First-principles data

With r2SCAN+rVV10, we obtain for the (001) surface of Ag3Sb4Te8 (C2/m) a surface energy γ of 0.4 J/m^2.
Calculations on the HfSe2S(2 0 1) surface (P21/m, #11) with r2SCAN+rVV10 (remark: perhaps lowered by a distortion) yield a surface energy γ of 0.4 J/m^2.
Calculations on double perovskite barium magnesium tungstate with the study of doping limits (r2SCAN, against HSE06's band edges) yield a p-type pinning level E_pin − E_VBM of 0.94 eV and an n-type pinning energy below the CBM of -0.10 eV.
With r2SCAN+U, we obtain for Ba7YbW16O48 (Cm, #8) a magnetic moment of 0.0 μ_B/atom.
Calculations on Cu2HgSnTe2Se2 (C2) with HSE06+D3 yield a computed direct band gap of 0.51 eV, a computed E_g (with SOC) of 0.37 eV, a volumetric mass density of 6.82 g/cc and a formation energy with respect to competing phases of 9 meV per atom.
With r2SCAN+rVV10, we obtain for the (100) surface of La5Ge2C2 (Pbam) a work function φ of 2.8 eV.
With r2SCAN, we obtain for Ca5Al2Si3O14 (P1, #1) a computed VBM–CBM gap of 4.8 eV.
Calculations on a neutral Se vacancy in γ-InSe (R3m) with r2SCAN+rVV10 yield a net magnetic moment of the vacancy supercell relative to the pristine supercell of 0.00 μB.
Calculations on ordered Sr0.25Ca0.75SnO3 (Pm, #6) with r2SCAN+rVV10 yield a formation energy of -2.6 eV per atom.
Calculations on the (221) surface of Sr5Ga6O14 (Cmc21) with r2SCAN yield a surface energy γ of 1.1 J/m^2.
Calculations on FeB-type hafnium monoboride (Pnma, #62) with r2SCAN+rVV10 yield a mean atomic volume of 13 Å³/atom.
Calculations on the delta′-dititanium nitride(1 0 0) surface (I41/amd, #141) with r2SCAN yield a r2SCAN molecular adsorption energy of H2O of -0.80 eV.
With r2SCAN, we obtain for Sc31ZrAg32 (Im-3m, #229) (remark: the magnetic order is undecided) a largest site-resolved magnetic moment of 0.84 μB, a saturation magnetization of 0.00 T, a magnitude of the spin polarisation P at the Fermi energy of 0.00 % and an E(lowest non-FM order) − E(FM) of -1 meV per magnetic atom.
Calculations on zinc cyanamide (I-42d, #122) with derived from HSE06, and from the study of self-trapping (r2SCAN+rVV10, with the carrier's self-interaction removed), with any spin-orbit correction yield a computed E_g (incl. any SOC shift) − STH level depth of 4.02 eV.
With r2SCAN, we obtain for the point defect v_N^0 in LaNbN2 (Pnma, #62) (μ_N at the N-rich limit) a ΔE_f of 3.3 eV.
With r2SCAN, we obtain for the La2Ni4GeSb3(1 0 1) surface (P-4m2, #115) (nonmagnetic calculation) a surface energy γ of 1.1 J/m^2.
With r2SCAN, we obtain for Ti7Pt3 (C2/m, #12) a volumetric mass density of 9.50 g/cc, a formation energy with respect to competing phases of 101 meV per atom, a crystal binding energy relative to isolated atoms of 5.63 eV per atom and an electronic density of states at the Fermi level N(E_F) of 0.86 per eV per atom.
With r2SCAN, we obtain for the ScNb3N4(3 1 0) surface (Pm-3m, #221) a surface energy γ of 1.8 J/m^2.
With r2SCAN, we obtain for HgNb2O6 (Pbcn, #60) a formation energy of -2.3 eV per atom.
With r2SCAN+rVV10, we obtain for PtSiSb (Pbca) a formation energy of -0.5 eV per atom.
With r2SCANh, we obtain for CaAg2Se2 (P-3m1, #164) a magnetic moment of 0.0 μ_B/atom.
With HSE06, we obtain for Sc2Ti2O7 (Fd-3m, #227) a computed VBM–CBM gap of 4.0 eV.
With r2SCAN, we obtain for LaSi (Cmcm) (remark: the magnetic order is undecided) a largest site-resolved magnetic moment of 0.07 μB, a saturation magnetization of 0.03 T and a magnitude of the spin polarisation P at the Fermi energy of 19 %.
Calculations on AlV3O9 (C2/c, #15) with r2SCAN+rVV10 yield a formation energy of -2.7 eV per atom.